compound, space group, measured, functional, result
monoclinic HB₄O₅F₃, Pc, -, r²SCAN, density ρ 2.64 g/cc; energy relative to competing phases 24 meV atom⁻¹; energy of cohesion 5.90 eV/atom
LiScIrSn, F-43m, -, r²SCAN, density ρ 8.98 g/cc; energy relative to competing phases -15 meV atom⁻¹; energy of cohesion 4.78 eV/atom; Fermi-level density of states 0.64 per eV per atom
orthorhombic CsHfIO₆, Imma, -, r2SCAN+rVV10, density ρ 6.25 g/cc; energy relative to competing phases 50 meV atom⁻¹; energy of cohesion 4.74 eV/atom
BaB2O4, C2, "BaB2O4 (β, R3c): density 3.85 g/cm³ (298 K)", r2SCAN+rVV10, density ρ 3.83 g/cc; energy of cohesion 6.66 eV/atom
monoclinic HgZn₂S₃, Cc, -, r2SCAN+rVV10, density ρ 5.59 g/cc; energy relative to competing phases 21 meV atom⁻¹; energy of cohesion 2.93 eV/atom
antiperovskite Ti₃AlN, -, -, r²SCAN, density ρ 4.41 g/cc; energy relative to competing phases 55 meV atom⁻¹; energy of cohesion 5.52 eV/atom; Fermi-level density of states 0.78 per eV per atom
rhombohedral Ba₂Au, R3̄m, -, r2SCAN+rVV10, density ρ 5.39 g/cc; energy of cohesion 3.26 eV/atom
cubic Li₂MgGa, F4̄3m, -, GGA-PBE, density ρ 2.57 g/cc; energy relative to competing phases -13 meV atom⁻¹; energy of cohesion 2.08 eV/atom; Fermi-level density of states 0.29 per eV per atom
rhombohedral Ca₃Pd₂, R3̄, -, r²SCAN, density ρ 4.28 g/cc; energy relative to competing phases -18 meV atom⁻¹; energy of cohesion 3.51 eV/atom; Fermi-level density of states 0.37 per eV per atom
tetragonal ThBiAs, I4/mmm, -, r2SCAN+rVV10, density ρ 10.22 g/cc; energy of cohesion 5.02 eV/atom; Fermi-level density of states 0.189 per eV per atom
trigonal Li₂ICl, P3m1, -, r2SCAN+rVV10, density ρ 2.83 g/cc; energy relative to competing phases 48 meV atom⁻¹; energy of cohesion 3.20 eV/atom
MgIBr, P3m1, -, rev-vdW-DF2, density ρ 4.19 g/cc; energy relative to competing phases 22 meV atom⁻¹